CoSi2(111) without adsorbates, its outer trilayer consisting of one Co plane between two Si planes, surface Si atom (bonded to 3 Co and 2 Si, and to F of the adsorbate; level with the adsorbate-free surface's top heavy atom; one of 2 alike) beside intact adsorbed TiF4, adsorption density 0.91 nm⁻² by r2SCAN+rVV10 -> shortest Si–Co bond length 2.24 Å, longest Si–Co bond length 2.27 Å, lower end of the Si–Si bond-length range 2.55 Å, largest bond length d(Si–Si) 2.57 Å, Si–F(ads) bond length 1.75 Å